First-principles data

compound & space group & method & result & experiment \\
\hline
beta-zirconium nitride chloride & - & rev-vdW-DF2 & ΔH$_f$ -2.02 eV/atom & - \\
Sm2Tc2O6N & I41md & DFT-r2SCAN & atomic volume 12.7 Å³ per atom & - \\
UCuSn & P63/mmc & DFT-r2SCAN & calculated band gap 0.00 eV & band gap = 0 eV (CaIn2 type, a metal, no gap) \\
LiW$_6$Ge & Pm$\bar{3}$, cubic & DFT-r2SCAN & calculated band gap 0.00 eV & - \\
CrVO$_3$ & R3c, rhombohedral & DFT-PBE & atomic volume 10.1 Å³ per atom & - \\
Yb$_2$Pb & P6$_3$/mmc, hexagonal & DFT-r2SCAN & magnetization M 0.00 μB/atom & - \\
TlYI$_4$ & P$\bar{1}$, triclinic & DFT-r2SCAN & ΔH$_f$ -1.35 eV/atom & - \\
Na$_6$PbO$_5$ & I4mm, tetragonal & DFT-HSE06 & magnetization M 0.00 μB/atom & - \\
NaCr(SO$_4$)$_2$ & C2/m, monoclinic & r2SCAN+U & ΔH$_f$ -1.89 eV/atom & - \\
K2Na2PdSe3 & Cmcm & r2SCAN+rVV10 & ρ 3.55 g cm⁻³; E$_{coh}$ 3.14 eV/atom & - \\
BaSr2Br6 & I4/mmm & r2SCAN+rVV10 & magnetization M 0.00 μB/atom & - \\
KYO$_2$ & R$\bar{3}$m, rhombohedral & DFT-PBE & atomic volume 16.4 Å³ per atom & - \\
LaLuY$_2$O$_6$ & R3, rhombohedral & DFT-HSE06 & ΔH$_f$ -3.61 eV/atom & - \\
antiperovskite Mg$_3$BiN & - & DD-r2SCANH with spin-orbit coupling & calculated band gap 1.04 eV & - \\
PbCO$_3$ (lead carbonate) & P2$_1$3, cubic & DFT-r2SCAN & high-frequency dielectric constant ε$_∞$ (r2SCAN) 2.93 & - \\
NeCoF$_3$ & I4/mcm, tetragonal & r2SCAN+U & maximum on-site magnetic moment 3.09 μ_B; spontaneous magnetization 0.00 T; E(lowest non-FM order) − E(FM) -199 meV per magnetic atom & - \\